First-principles data

Sn₂SiO₄ [Cc] by r²SCANh -> magnetic moment 0.00 μ_B/atom
NiAs-type IrSn by DFT-r2SCAN -> magnetic moment 0.00 μ_B/atom
Sr6LaPd17 [R3m] by DFT-r2SCAN -> magnetic moment 0.00 μ_B/atom
LaCo₂Al₉ [P6/mmm] by DFT-r2SCAN -> magnetic moment 0.00 μ_B/atom
CaNiGa [P4/nmm] by DFT-PBEsol -> magnetic moment 0.00 μ_B/atom
TiPd₆Ge [Fm3̄m] by DFT-r2SCAN -> magnetic moment 0.00 μ_B/atom
Cu15Se8 [Pmn21] by DFT-r2SCAN -> magnetic moment 0.00 μ_B/atom
KSbS₂ [P2₁/c] by DFT-PBEsol -> magnetic moment 0.00 μ_B/atom
CeTbSe₃ [Pnma] by DFT-r2SCAN (remark: 4f moments left out; the magnetic order is undecided) -> magnetic moment 0.20 μ_B/atom
Zn₂PtO₄ [Cm] by DFT-r2SCAN -> magnetic moment 0.00 μ_B/atom
Hg2Cd2TeS3 [Cmm2] by r²SCAN+rVV10 -> magnetic moment 0.00 μ_B/atom
Pb4La2O7 [C2/m] by DFT-r2SCAN -> magnetic moment 0.00 μ_B/atom
IrIn₃₁Sb₃₂ [C2] by r²SCAN+rVV10 -> magnetic moment 0.00 μ_B/atom
TiV2O4 [Fd-3m] by DFT-r2SCAN -> magnetic moment 0.00 μ_B/atom
KBa₂AlO₄ [P2₁3] by DFT-r2SCAN -> magnetic moment 0.00 μ_B/atom
BiCu₂SbS₄ [P2₁/m] by r²SCAN+D4 -> magnetic moment 0.00 μ_B/atom